[DFT-r2SCAN] Fe2Co4Pt9Al (space group P4/mmm), (114) surface: vacuum work function = 5.07 eV
[DFT-r2SCAN] HoGa2 (space group Imma), (001) surface: vacuum work function = 2.94 eV
[DFT-r2SCAN] OsRe3ScHo(10-10) surface (space group P6_3mc, No. 186): vacuum work function = 3.33 eV
[DFT-r2SCAN] OsRe4Ta4Ti(11-23) surface (space group R-3m, No. 166): vacuum work function = 4.35 eV
[DFT-r2SCAN] Tl3Pd5(111) surface (space group C2/c, No. 15): vacuum work function = 4.17 eV
[DFT-r2SCAN] W4BaB4(001) surface (space group I-42m, No. 121): vacuum work function = 2.28 eV
[DFT-r2SCAN] Ni6GeB2 (space group Immm), (101) surface, no spin: vacuum work function = 5.05 eV
[DFT-PBEsol] SnGaNi(0001) surface (space group R-3m, No. 166), no spin: vacuum work function = 4.38 eV
[DFT-r2SCAN] TcVSi4(111) surface (space group Cmmm, No. 65): vacuum work function = 5.04 eV
[DFT-r2SCAN] TaHf4N5(310) surface (space group I4/m, No. 87): vacuum work function = 2.32 eV
[DFT-r2SCAN] Zr7C4O2N2(0001) surface (space group P-3m1, No. 164): vacuum work function = 4.74 eV
[DFT-r2SCAN] SnSc4CsO2Te2(01-11) surface (space group P-3m1, No. 164): vacuum work function = 2.92 eV
[DFT-r2SCAN] Pd3Nb(012) surface (space group Pmmn, No. 59): vacuum work function = 4.69 eV
[r²SCAN+rVV10] Ga4PtRbGe2(001) surface (space group P4/mmm, No. 123): vacuum work function = 2.20 eV
[DFT-r2SCAN] Ti4GdC2O4(11-2) surface (space group P2/m, No. 10): vacuum work function = 2.42 eV
[DFT-r2SCAN] cobalt aluminide(015) surface (space group Imma, No. 74): vacuum work function = 4.25 eV